a learned potential, on slabs that it relaxed and DFT didn't gives tetragonal barium tantalum sulfide (Ba3Ta2S7) (space group I4/mmm) (face: (0 0 1)) a ⟨γ⟩_Wulff (MLIP-relaxed slabs, not DFT-relaxed) of 0.61 J m-2, an area fraction of the dominant facet family in the Wulff shape (MLIP-relaxed slabs, no DFT relaxation) of 41 %, a flatness of the equilibrium crystal shape from slabs relaxed with a machine-learning potential rather than DFT of 1.35, an elongation of the Wulff polyhedron based on surface slabs relaxed by a machine-learned force field instead of DFT of 1, a Wulff shape sphericity (MLIP-relaxed slabs, no DFT relaxation) of 0.87 and an A({001})/A_total in the Wulff construction (slabs relaxed by MLIP only, not DFT) of 41.5 %.
r2SCAN+rVV10 predicts that the (010) surface of Cd3Bi4As2 (space group P-1) has a specific surface energy of 0.43 J m-2.
r²SCAN gives monoclinic Ti8O2N3 (space group C2/m) a volumetric mass density of 5.10 g/cm3, a formation energy ΔEcp relative to the most competing phases of 73 meV per atom, an energy of cohesion of 6.22 eV atom⁻¹ and a D(EF) of 0.57 per eV per atom.
HSE06 predicts that YAlSiO5 (space group Pbam) has a calculated VBM–CBM gap of 6.36 eV.